| Compound | System | Method | Remark | Result |
|---|---|---|---|---|
| fluorinated α-Al2O3 (0001) surface with an F coverage of 10.2 nm⁻² | ligand transfer F* + TiCl4 → Cl* + TiFCl3, which hands Cl to a top Al atom (originally bonded to 2 O and 2 F; already with 1 Cl in place of as many F), lateral cell area of 1.37 nm² | r2SCAN+rVV10 | the starting surface has a lower form | zero-point vibrational energy correction to the adsorption energy before reaction 0.03 eV; ZPE correction to the reaction energy (separated reactants → separated products) 0.00 eV |
| hydroxylated rutile SnO2 (110) surface with terminal and bridging OH densities of 4.7 and 4.7 nm⁻² respectively | reaction O-H* + WF6 → O-WF5* + HF (first ligand exchange), 1.29 nm² slab cell | r2SCAN+rVV10 | other bonds change too; sensitive to the slab's thickness | ΔE_ZPE of adsorption, prior to reaction 0.09 eV |